Simulation summary

Crystal & Space group & Functional & Result \\
\hline
cubic NiCoMnSi & #216 & r²SCAN & density 7.30 g/cm³; energy above competing phases 43 meV/atom; cohesive energy 4.78 eV/atom; states at Fermi level 0.34 per eV per atom \\
tetragonal Pd$_{7}$Co & #139 & r²SCAN & density 11.43 g/cm³; energy above competing phases 11 meV/atom; cohesive energy 4.19 eV/atom; states at Fermi level 1.01 per eV per atom \\
trigonal Nb$_{12}$KC$_{6}$O$_{6}$ & #162 & r²SCAN & density 6.14 g/cm³; energy above competing phases 33 meV/atom; cohesive energy 7.07 eV/atom; states at Fermi level 0.23 per eV per atom \\
CoReN2 & P-6m2 & r²SCAN & density 10.55 g/cm³; energy above competing phases 7 meV/atom; cohesive energy 5.50 eV/atom \\